Computed values

Nb substituting for Hf in a sheet of HfZrS2Te2 (1 in 6) was studied in vdW-DF2, where its work function equals 5.26 eV.

Within optB86b-vdW, a (001) film of ZrAgAl (about 11 Å thick (on the ordered crystal's own axes)) is found to have a work function of 4.16 eV.